With a mean-field microkinetic model on r2SCAN+rVV10//rev-vdW-DF2 (worse than guessing on published processes), we obtain for thermal ALD of Rh on Rh(111) from Rh(MeCp)(chd), then HCOOH (doses: 10 Pa for 2 s then 100 Pa for 10 s, with 5 s purges, chd: 1,3-cyclohexadiene) (remark: this model missed its lab check; the model has no sink for the precursor's carbon, so any that stays limits growth; the slab's lower magnetic state isn't used; no growth of Rh, with solid C favoured; that may be false, as this functional puts deposition too far uphill) a net Rh growth per cycle (100 °C) of 0.00 atoms/nm², a net Rh growth per cycle (200 °C) of 0.00 atoms/nm², a net Rh growth per cycle (300 °C) of 0.00 atoms/nm² and a net Rh growth per cycle (400 °C) of 0.00 atoms/nm².